hydroxylated α-Al2O3(0001) with a bridging OH density of 15.3 nm⁻², band of the Al-O stretch of OH bonded to two Al (3 modes per cell) at the reacting site after the step O-H* + HfBr4 → O-HfBr3* + HBr, 1.4 nm² per periodic cell by PBEsol (remark: such values missed their lab check in r2SCAN+rVV10; the product may have lower forms; less sure, as it couples to atoms that were held) => intensity-weighted mean harmonic frequency 683 cm-1